First-principles data

DD-r2SCANH predicts that BaGe2F6 (Immm, orthorhombic) has a computed smallest valence-to-conduction band gap at the same k-point of 6.751 eV. HSE06+D3(BJ) predicts that ordered WS1.75Se0.25 (Cm, monoclinic) has a computed smallest valence-to-conduction band gap at the same k-point of 2.006 eV. mBJ gives Ba2SrAl2As4 (C2/m) a computed smallest valence-to-conduction band gap at the same k-point of 0.810 eV. HSE06+D3(BJ) gives AlGaSnI6 (R3) (+1% uniaxial strain along [1-100]) a computed smallest valence-to-conduction band gap at the same k-point of 2.830 eV, an energy difference ΔE with respect to the unstrained lattice of 0.243 meV atom⁻¹ and an applied uniaxial stress (σ > 0 for tension) of 0.195 GPa.